DFT results

## 27R-silicon carbide (R3m)
DFT-PBEsol results
lattice parameter a: 3.078 Å
unit cell dimension c: 67.98 Å
theoretical density: 3.223 g/cm3
mean distance to the closest neighbouring atom: 1.884 Å
smallest separation between any silicon atom and another atom: 1.883 Å
experiment: a = 3.073, c = 67.86 Å (27R), density 3.21 g/cm³ (27R)

## MgSnZnO3 (Cm), P = 8 GPa
DFT-PBEsol results
lattice parameter a: 11.29 Å
unit cell dimension b: 3.168 Å
unit cell dimension c: 4.754 Å
theoretical density: 5.496 g/cm3
mean distance to the closest neighbouring atom: 1.987 Å
mean distance between the tin site and the 4 closest atoms: 2.274 Å

## WMo3SeTe7 (Pm), -0.5% uniaxial strain parallel to [100]
PBE+D3(BJ) results
lattice parameter a: 6.207 Å
unit cell dimension b: 3.453 Å
unit cell dimension c: 13.34 Å
theoretical density: 8.397 g/cm3
mean distance to the closest neighbouring atom: 2.707 Å
shortest Se–neighbor distance in the first coordination shell: 2.631 Å

## MgFe6In6 (P6/mmm)
DFT-PBE results
lattice parameter a: 5.307 Å
unit cell dimension c: 9.224 Å